Simulation summary

Compound	Symmetry	System	Functional	Remark	Result
Ta3Ru2Rh2Co5	Pmm2	-3% (001) biaxial strain	MACE-MPA-0 (machine-learned potential)	-	strain energy Es 29.47 meV/atom; mean in-plane stress σ∥ (positive = tensile) -12.47 GPa
PtGe2	Pnnm	+1.5% shear strain between [010] and [100]	PET-OMat-S (machine-learned potential)	-	strain energy Es 0.945 meV/atom; shear stress 1.039 GPa
Mo4S5Se3	P3m1	-2.4% (0001) biaxial strain	PET-OMat-S+D3(BJ) (machine-learned potential)	-	strain energy Es 16.59 meV/atom; mean in-plane stress σ∥ (positive = tensile) -6.254 GPa
HZO	Cmmm	+3% uniaxial deformation along [001]	PET-OMAD-S+D3(BJ) (machine-learned potential)	-	strain energy Es 11.80 meV/atom; applied uniaxial stress (σ > 0 for tension) 10.23 GPa
SiSn	Cm	-1.5% (001) biaxial strain	GFN1-xTB (tight binding)	-	strain energy Es 1.801 meV/atom; mean in-plane stress σ∥ (positive = tensile) -0.219 GPa
Fe6PtNi	P4/mmm	+0.75% uniaxial deformation along [110]	EAM (force field)	doubtful: it relaxed to a cell whose proportions differ from the given one's by over 8%	strain energy Es 0.238 meV/atom; applied uniaxial stress (σ > 0 for tension) 0.885 GPa
calcium hexaboride	Pm-3m	+0.8% (110) biaxial strain	rVV10	-	strain energy Es 1.171 meV/atom; mean in-plane stress σ∥ (positive = tensile) 2.269 GPa
Ta2Cr3NbC6	Pmmm	+0.75% uniaxial strain along [010]	PET-OMat-S (machine-learned potential)	-	strain energy Es 0.892 meV/atom; applied uniaxial stress (σ > 0 for tension) 3.580 GPa
rutile germania	-	+2.25% (001) biaxial strain, out-of-plane dimension fixed	PET-OMat-S (machine-learned potential)	-	strain energy Es 10.65 meV/atom; mean in-plane stress σ∥ (positive = tensile) 7.173 GPa
PtCuAsS2	Cmc2_1	+1.2% uniaxial deformation along [010]	PBEsol	-	strain energy Es 0.974 meV/atom; applied uniaxial stress (σ > 0 for tension) 1.461 GPa
Bi3SbSe2Te4	-	isolated sheet, isotropic in-plane strain of +1.5%	PBEsol	-	strain energy Es 2.993 meV/atom; mean in-plane 2D stress (positive = tensile) 1.082 N/m
CuAu-I ordered InGaAs2	-	+1.5% (001) biaxial strain, out-of-plane dimension fixed	PBE+D3(BJ)	-	strain energy Es 4.650 meV/atom; mean in-plane stress σ∥ (positive = tensile) 1.845 GPa
NbW2Mo	Pmmm	-1.5% (001) biaxial strain	PBE	doubtful	strain energy Es 10.47 meV/atom
Al4P2BiSb	Pmm2	+2.4% uniaxial deformation along [010]	PBE+D3(BJ)	-	strain energy Es 4.143 meV/atom; applied uniaxial stress (σ > 0 for tension) 2.159 GPa
Pt3NiAl4	R3	+2.4% (0001) biaxial strain, out-of-plane dimension fixed	MACE-MPA-0 (machine-learned potential)	-	strain energy Es 19.48 meV/atom; mean in-plane stress σ∥ (positive = tensile) 8.525 GPa
Mg2SiSe6S	-	isolated sheet, isotropic in-plane strain of +1.5%	PBE	doubtful: the cells may differ in a second way, such as a distortion that only some of them made, so their differences needn't come from the stated change	strain energy Es 54.27 meV/atom; mean in-plane 2D stress (positive = tensile) 2.936 N/m
Sn2GeSi3N8	C2	-0.8% biaxial strain in the (001) plane	PBE	-	strain energy Es 1.944 meV/atom; mean in-plane stress σ∥ (positive = tensile) -3.186 GPa
ferruccite (NaBF4)	Cmcm	+0.5% biaxial strain in the (100) plane	PBEsol	-	strain energy Es -0.001 meV/atom; mean in-plane stress σ∥ (positive = tensile) 0.285 GPa
Sc3GaN4	R-3m	+0.75% uniaxial deformation along [11-20]	PET-OMat-S+D3(BJ) (machine-learned potential)	-	strain energy Es 0.598 meV/atom; applied uniaxial stress (σ > 0 for tension) 2.337 GPa
B1 zirconium nitride	-	+1.5% uniaxial deformation along [001]	MACE-MPA-0 (machine-learned potential)	-	strain energy Es 3.404 meV/atom; applied uniaxial stress (σ > 0 for tension) 5.766 GPa
tetragonal strontium hafnate	-	-2.4% (001) biaxial strain	PET-MAD-S 1.6+D3(BJ) (machine-learned potential)	-	strain energy Es 15.86 meV/atom; mean in-plane stress σ∥ (positive = tensile) -8.054 GPa
yttrium niobate	P2/c	+1.5% (010) biaxial strain, out-of-plane dimension fixed	PBE	-	strain energy Es 6.488 meV/atom; mean in-plane stress σ∥ (positive = tensile) 5.587 GPa
R-phase bismuth ferrite	-	+1.5% (0001) biaxial strain	SevenNet-l3i5 (machine-learned potential)	-	strain energy Es 4.776 meV/atom; mean in-plane stress σ∥ (positive = tensile) 3.909 GPa
Li2MgPb	P6_3/mmc	-1.2% (10-10) biaxial strain	PBEsol	-	strain energy Es 1.506 meV/atom; mean in-plane stress σ∥ (positive = tensile) -0.803 GPa